Zn2SeTe in Pmn21, orthorhombic by Stillinger-Weber (force field) → minimum optical phonon frequency ω_min at the Γ point (imaginary modes negative) 76.10 cm-1
CoMnLi2As2 in P-4m2, tetragonal by PET-OMat-S (machine-learned potential) → elastic constant C44 25.68 GPa, polycrystalline Poisson's ratio ν (Hill average) 0.264, longitudinal acoustic velocity (polycrystalline average) 4.540 km/s, polycrystalline shear wave velocity 2.572 km/s, θ_D from elastic constants 347.0 K
Al4CuTi in I4/mmm, tetragonal, Zn substitutional on Cu (Zn_Cu), substitution level 1/4 by PBEsol (remark: doubtful) → average DOS within approximately ±0.4 eV of the Fermi level 0.699 states/eV per atom
NiMnCl4, atomically thin sheet by PBE → EA 5.5 eV
Sn3HfTe6S2, atomically thin sheet by PBEsol → workfunction 5.2 eV
SnLi2N2 in P-3m1, trigonal, (10-11)-oriented surface, thickness t = 7.5 Å by HSE06@PBE → valence band maximum below the vacuum level 3.9 eV
WSSe in P-3m1, trigonal, atomically thin sheet, number of layers: 1 by PBE+D3(BJ) (remark: doubtful) → valence band maximum below the vacuum level 5.8 eV
W2Ti in P-3m1, trigonal by PBEsol → average DOS within approximately ±0.2 eV of the Fermi level 1.059 states/eV per atom, average Fermi velocity 3.826 10⁵ m/s